DFT results

## Hf8Al3Pb (P422)
DFT (PBEsol) results
density of electronic states g(E) within roughly 0.4 eV on either side of the Fermi level: 0.923 states/eV per atom
Voigt–Reuss–Hill shear modulus: 58.40 GPa
VRH Young's modulus: 149.5 GPa
highest zone-center phonon frequency of the computed cell: 377.7 cm^-1
formation energy referenced to the I4/mcm phases of Hf2Pb and Hf2Al: -22.77 meV per atom
Poisson's ratio (Voigt–Reuss–Hill average): 0.280

## NiAs-type TiS
r2SCAN+rVV10 results
density of electronic states g(E) within roughly 0.4 eV on either side of the Fermi level: 0.582 states/eV per atom

## Ta2Ni4Al3Ge3 (I4/mmm)
DFT (r2SCAN) results
density of electronic states g(E) within roughly 0.4 eV on either side of the Fermi level: 0.292 states/eV per atom
highest zone-center phonon frequency of the computed cell: 328.6 cm^-1
formation energy referenced to the P4/mmm phases of TaNi2Al3 and TaNi2Ge3: -32.41 meV per atom

## ZrTaAlC (Cm)
HSE03 results
density of electronic states g(E) within roughly 0.4 eV on either side of the Fermi level: 0.292 states/eV per atom
formation energy referenced to the R3m phases of Zr2AlC and Ta2AlC: -0.147 meV per atom

## Zr3PdPt2Zn3In3 (Imm2), at 20 GPa
DFT (r2SCAN) results
density of electronic states g(E) within roughly 0.4 eV on either side of the Fermi level: 0.318 states/eV per atom

## FrCdI3 (Pm-3m)
LDA+SOC results
density of electronic states g(E) within roughly 0.4 eV on either side of the Fermi level: 0.358 states/eV per atom
Voigt–Reuss–Hill shear modulus: 11.82 GPa
VRH Young's modulus: 30.95 GPa
elastic tensor component C11: 48.82 GPa
elastic tensor component C12: 16.24 GPa
elastic tensor component C44: 9.51 GPa

## Ni6In5Sn (R32), +2.25% shear strain between [0001] and [1-100]
r2SCAN+rVV10 results
density of electronic states g(E) within roughly 0.4 eV on either side of the Fermi level: 0.496 states/eV per atom
strain energy Es: 1.329 meV per atom
shear stress σs: 1.130 GPa

## La2Ru4SiGe3N2 (Amm2)
DFT (PBEsol) results
density of electronic states g(E) within roughly 0.4 eV on either side of the Fermi level: 0.519 states/eV per atom
highest zone-center phonon frequency of the computed cell: 887.6 cm^-1